r2SCAN+rVV10 run on (In2O3)0.316(ZnO)0.526(SiO2)0.158 glass (remark: a learned potential made the glass) finished: mass density ρm = 5.887 g/cm3, Young's modulus = 93.498 GPa, cation coordination number (mean) = 4.860, mean bond distance = 2.046 Å, energy of formation from the elements = -1.874 eV per atom
r2SCAN+rVV10 run on (ZrO2)0.482(La2O3)0.176(HfO2)0.247(SrO)0.094 glass (remark: a learned potential made the glass) finished: mass density ρm = 6.465 g/cm3, Young's modulus = 111.195 GPa, cation coordination number (mean) = 6.546, mean bond distance = 2.284 Å, energy of formation from the elements = -3.696 eV per atom
DFT-r2SCAN run on Fe60Co29Nb11 glass (remark: a learned potential made the glass; some cells are partly ordered) finished: dens. = 8.17 g/cm3
r2SCAN+rVV10 run on (SiO2)0.765(Al2O3)0.123(La2O3)0.111 glass (remark: a learned potential made the glass) finished: mass density ρm = 3.354 g/cm3, Young's modulus = 78.760 GPa, cation coordination number (mean) = 4.664, mean bond distance = 1.922 Å, energy of formation from the elements = -3.160 eV per atom
r2SCAN+rVV10 run on amorphous Hf31Si25Al22Y22 oxide (remark: a learned potential made the glass) finished: dens. = 5.60 g/cm3
r2SCAN+rVV10 run on Ga10As16Te74 glass (remark: a learned potential made the glass) finished: dens. = 5.53 g/cm3
a learned potential run on amorphous Si57Al23Mg20 oxide finished: ρ_mass = 2.490 g/cm3, number of atoms per unit volume = 74.514 atoms/nm³, mean coordination number (CN) of cations = 4.208
r2SCAN+rVV10 run on Si0.79La0.11Al0.1O0.669N0.817 glass (remark: a learned potential made the glass) finished: mass density ρm = 3.394 g/cm3, Young's modulus = 155.440 GPa, cation coordination number (mean) = 4.338, mean bond distance = 1.865 Å, energy of formation from the elements = -1.978 eV per atom